The point defect Se<sub>O</sub> in cubic indium oxide (net spin 1 μB at charge +5 and 0 μB at charge +4) was studied in DD-r2SCAN (remark: it has rearranged away from the named sites; one charge is never the lowest (negative U); an unsure charge correction; the host also self-traps holes; such values missed their lab check), where its vertical optical ionization energy, hole to the valence band, initial charge state +5 equals 1.62 eV.
Within HISS, the point defect Vac<sub>Hf</sub> in ordered Hf<sub>0.5</sub>Zr<sub>0.5</sub>O<sub>2</sub> (space group Pc) (net spin 0 μB at charge 0 and 1 μB at charge -1) (remark: the same atoms are lower as another defect; a lower electronic state was found; the host also self-traps holes; such values missed their lab check) is found to have a vertical optical ionization energy, hole to the valence band, initial charge state 0 of 6.47 eV.
The point defect Os<sub>Ti</sub> in tetragonal strontium titanate (space group I4/mcm) (net spin 2 μB at charge 0 and 1 μB at charge -1) was studied in DD-r2SCAN (remark: depends on the cell's size; may include a distortion of the host itself; such values missed their lab check), where its vertical optical transition energy for electron ionization at q = -1 equals 1.36 eV and its vertical PL energy, valence band hole captured by the defect at q = -1 equals 2.39 eV.